Calculated properties

[PET-OMAD-S (machine-learned potential)] tetragonal CaAg3In (I4mm, #107): E_form = -0.16 eV/atom